Calculations on SrGe3S4 (Pm, no. 6) with DFT (r2SCAN) yield a √⟨u²⟩ per Cartesian component for Sr at 298 K of 0.102 angstrom, a √⟨u²⟩ per Cartesian component for Ge at 298 K of 0.117 angstrom and a √⟨u²⟩ per Cartesian component for S at 298 K of 0.111 angstrom.